Task: estimate the PBEsol+U result for Hf1 O10 Sc4 Ti1 in Amm2, orthorhombic (remark: doubtful: it includes the strain energy of another functional's geometry).
Answer: Sc2TiO5–Sc2HfO5 mixing energy (Cmcm endmembers as reference) 1.393 meV atom⁻¹